When an O atom (bonded to C and Al, and to Al of the surface) of intact adsorbed AlMe2(OiPr) on Al2O3 (amorphous, 7.2 surface F per nm²) (coverage 0.90 per nm²) is calculated with PBEsol ΔSCF on r²SCAN+rVV10 geometries (remark: not checked against measurements; one small patch, and a learned potential made the glass; the surface is metastable, as it has a lower form; a bond of the surface opens), the core-level O 1s binding-energy shift (relative to O bonded to C and Al in gaseous AlMe2(OiPr)) is 1.53 eV. When the band of the antisymmetric Ge-H stretch of GeH2 bonded to Ge (mixed with the antisymmetric Ge-H stretch of GeH2 bonded to two Ge; one mode per cell) at the reacting site after the step Ge2H6(g) → Ge2H5* + H* (at the two atoms of one dimer (bare Ge and bare Ge)) on bare Si(001)-2×1 (2.4 nm² cell) is calculated with rev-vdW-DF2 (remark: the product may have lower forms), the harmonic wavenumber is 2051 cm-1. When the reaction Ru(CO)4* → Ru(CO)3* + CO* on Al-terminated RuAl(100) precovered with 1.9 CH3CH(CH2)CH3 per nm² (1.07 nm² cell) is calculated with rev-vdW-DF2 (remark: this method missed its lab check on clean surfaces' barriers; the top lies below the separated reactants or products), the energy of the transition state relative to the gas-phase reactant is -3.01 eV and the energy of the transition state less that on the clean surface, both relative to the gas is 0.04 eV. We ran PBEsol on HSE06 geometries on the Ti_Si-B_Si associate in β-Si3N4 (charge 0, spin 1/2, about Cs symmetry, nucleus: N with 1 B at 1.63 Å, 1 Si at 1.78 Å and 1 Ti at 1.96 Å, with the most spin) and found that its isotropic ¹⁴N hyperfine coupling a is 13.7 MHz, its axial ¹⁴N hyperfine coupling b (A∥ = a + 2b) is 23.6 MHz, its quadrupole coupling eQVzz/h of ¹⁴N is 2.48 MHz and its net spin on the atom (in its Voronoi cell) is 0.489 electrons. When a Si dangling bond (backed by two O and one Si) with added S near the interface of SiO2 on Si0.75Ge0.25(110) strained to Si (1.4 Å into the amorphous SiO2 from interface 1) is calculated with HSE06 (remark: one site in one model; the site was built around H, so may be tight; a lower structure may be missing; the passivant also bonds to other atoms; not checked against measurements), the passivation reaction energy (negative if exothermic) exchanging atoms with orthorhombic S8 (Fermi level at mid-gap of Si0.75Ge0.25) is -1.14 eV and the passivation reaction energy (negative if exothermic) from H2S, releasing H2 (Fermi level at mid-gap of Si0.75Ge0.25) is -0.72 eV. We ran LAK on r²SCAN geometries on an O atom (bonded to 3 In and 1 Zn at 1.98 to 2.23 Å) in a-In-Zn-O (cation ratio In:Zn = 5:1) (defect-free, quenched sample 4) (remark: such values missed their lab check; a learned potential made the glass) and found that its quadrupole coupling C_Q of ¹⁷O is -1.99 MHz. When Nb on Hf's site in monoclinic HfO2 (P21/c) (charge 0, spin 1/2, about C1 symmetry, nucleus: Nb with 7 O at 2.00 to 2.26 Å, part of the defect and with the most spin) is calculated with PBEsol on HSE06 geometries, the net spin on the atom (in its Voronoi cell) is 0.692 electrons. When the band of the scissor of CH2 bonded to C and S (one mode per cell) at the reacting site after the step EtSH → SEt* + H* (EtSH dissociates at a bond to H) on Mo(110) with no preadsorbed species (1.1 nm² cell) is calculated with r²SCAN+rVV10 (remark: not checked against measurements; the product may have lower forms), the infrared intensity (per cell, field normal to the surface) is 0.5 km/mol. We ran rev-vdW-DF2//r²SCAN+rVV10 on the reaction SiH3CH3(g) → SiH2CH3* + H* (dissociative adsorption; SiH2CH3 goes to the C atom and H to the Si atom) at two bonded surface atoms (bare Si and bare C) on otherwise H-terminated 4H-SiC(11-20) (1.07 nm² cell) (remark: not checked against measurements) and found that its adsorption energy before reaction (negative if bound) is -0.57 eV and its reaction energy (from the separated reactants to the product) is -2.59 eV. When Hf on Si's site next to N on O's site in alpha-quartz SiO2 (P3221) (charge +1, spin 1, about C1 symmetry, nucleus: O with 1 Si at 1.61 Å and 1 Hf at 1.91 Å, 2.78 Å from the atom with the most spin) is calculated with PBEsol on HSE06 geometries, the isotropic ¹⁷O hyperfine coupling a is -4.93 MHz, the axial ¹⁷O hyperfine coupling b (A∥ = a + 2b) is -2.55 MHz, the quadrupole coupling eQVzz/h of ¹⁷O is -2.38 MHz and the net spin on the atom (in its Voronoi cell) is 0.033 electrons. When a surface Zr atom (bonded to 6 O, and to Cl of the adsorbate; 1.5 Å below the adsorbate-free surface's top heavy atom; one of 2 alike) beside intact adsorbed MoOCl4 on hydroxylated m-ZrO2(-111) at a bridging OH coverage of 4.5 nm⁻² (coverage 0.75 per nm²) is calculated with PBEsol ΔSCF on r²SCAN+rVV10 geometries (remark: its lab check passed, but had no case like this; its calibration, in a metal, may not carry over; a bond of the surface opens; less sure for a transition metal in a compound), the core-level Zr 3d5/2 binding energy (from the vacuum level of the adsorbate-free surface, calibrated to one measured line) is 185.85 eV. When gaseous Co(EtCp)(OH) (name: (ethylcyclopentadienyl)(hydroxo)cobalt) is calculated with ωB97M-V//ωB97X-D3(BJ) (remark: not checked against measurements; spin-contaminated), the vertical ionization energy is 8.02 eV. When an H atom (neighbours Zn at 1.65 Å (which has 3 O), Ga at 1.77 Å (4 O); nearest O at 2.52 and 2.54 Å) at an O vacancy with one H 3.5 Å away (charge 0; as H on metal; the missing O was bonded to 1 Ga and 3 Zn; the metals nearest to the vacant site are Zn at 1.6 Å, Zn at 2.0 Å, Zn at 2.0 Å, Zn at 2.2 Å and Zn at 3.2 Å) in amorphous indium gallium zinc oxide with an atomic ratio of In:Ga:Zn = 2:1:3 is calculated with r²SCAN (remark: not checked against measurements; a learned potential made the glass; this form is never the stable one in HSE06), the isotropic ¹H hyperfine coupling is 2.5 MHz, the principal ¹H hyperfine value (smallest in size) is 1.5 MHz, the principal ¹H hyperfine value (middle in size) is 1.7 MHz and the principal ¹H hyperfine value (largest in size) is 4.1 MHz. When N-vacancy defect near the interface between SiO2 and GaN(1-100) (1.7 Å into the GaN from interface 1, total charge +1, reaction: the N vacancy + H2 → 2 H on its cations) is calculated with HSE06 + transition-state theory with a kT/h prefactor (remark: one path at one site in one model; may include a change elsewhere in the stack; not checked against measurements), the log10 of the zero-point-corrected reverse rate per second (at 125 °C) is -6.6 and the log10 of the zero-point-corrected reverse rate per second (at 400 °C) is 1.6. When antipolar orthorhombic (Pbca) Hf0.5Zr0.5O2 with Lu on 6.25% of the cation sites and compensating vacancies on 1.56% of the O sites (clamped to the polar phase's (001) plane at 0% biaxial strain, in its own lowest orientation, one quasi-random Hf15Zr15Lu2O63 cell) is calculated with r²SCAN (remark: not checked against measurements), the shortest edge of the pseudocubic cell is 5.062 Å, the middle edge of the pseudocubic cell is 5.090 Å and the longest edge of the pseudocubic cell is 5.272 Å. When an O atom (bonded to 2 In and 2 Ga at 1.94 to 2.24 Å) in amorphous indium gallium zinc oxide with an atomic ratio of In:Ga:Zn = 3:1:1 (defect-free, quenched sample 7) is calculated with LAK on r²SCAN geometries (remark: such values missed their lab check; a learned potential made the glass), the quadrupole coupling C_Q of ¹⁷O is 1.51 MHz. When an excess chlorine atom in a-W36Si14N50 (mean over cells, without zero-point energy) is calculated with RPBE on rescaled r²SCAN geometries (remark: not checked against measurements; a cell of the glass isn't fully settled; a site's energy may be too low, if the glass itself settled; a most stable site has a host atom moved to another place, and a lower one may have been missed; a learned potential made the glass), the solution energy at the most stable site (per atom, from Cl2 gas) is -0.50 eV. We ran r²SCAN on HSE06 geometries on the Hf_La-Hf_La associate in hexagonal La2O3 (charge -1, spin 1/2, about C1 symmetry, nucleus: Hf with 5 O at 2.05 to 2.16 Å, part of the defect, 7.63 Å from the atom with the most spin) (remark: this charge is never the stable one; the cell is far too small for this state; the isotropic part lacks core polarization) and found that its isotropic ¹⁷⁷Hf hyperfine coupling a is 5.26 MHz and its axial ¹⁷⁷Hf hyperfine coupling b (A∥ = a + 2b) is 0.08 MHz. We ran PBEsol on r²SCAN geometries on zinc on the tantalum sublattice at the γus configuration for (110) slip by 1/2[1-11] in Ta (Im-3m) (remark: not checked against measurements) and found that its segregation energy (on the site nearest the fault plane, negative if bound) is -0.109 eV. We ran RPBE//rev-vdW-DF2 on the reaction Ni(dmap)2* → Ni(CH3N(CH3)CH2C(CH3)O)(dmap)* + H* on Ni/Si-terminated NiSi(111) precovered with 3.9 CH3 per nm² (1.54 nm² cell, dmap: 1-dimethylamino-2-propoxide) (remark: the barrier may be far too high, as the path may not begin at the reactant's lowest pose; the layer rearranges into a higher form than its reference, and a lower one may exist) and found that its energy of the transition state relative to the gas-phase reactant is 3.11 eV. When the product complex of the gas-phase abstraction TaH3Cp2 + Cl → TaH2Cp2 + HCl (doublet) is calculated with PW6B95-D3(BJ)//ωB97X-D3(BJ) (remark: not checked against measurements; strong spin-orbit coupling is left out), the enthalpy at 298 K relative to the separated reactants is -197.7 kJ/mol. We ran RPBE on Hf diffusion along the Σ11 (113)[1-10] symmetric tilt grain boundary in fcc Ir (remark: the same calculation in r2SCAN missed its lab check) and found that its segregation energy from its most stable site in bulk Ir (negative if bound) is -0.32 eV. We ran r²SCAN+rVV10 on a single Na adatom on monolayer 1T-PtSe2 (remark: may depend on the cell and k-mesh) and found that its distance to the nearest Se atom (at its lowest site) is 2.89 Å, its height above the clean surface's outermost atom (at its lowest site) is 1.97 Å, its Bader charge (at its lowest site) is 0.88 e and its magnitude of its Hirshfeld spin moment (at its lowest site) is 0.01 μB. When an added S atom (bonded to 2 O at 1.62 to 1.64 Å and 1 Al at 2.37 Å; 5.3 Å into the amorphous Al2O3 from the interface) at an O vacancy with added S (charge +4; 5.3 Å into the amorphous Al2O3 from the interface) in a stack of amorphous Al2O3 on amorphous InGaZnO4 is calculated with HSE06 (remark: one small model of the interface; includes a wider rearrangement of the stack; atoms move off their sites), the intrinsic-atomic-orbital (IAO) charge of S (ground state) is 0.96 e.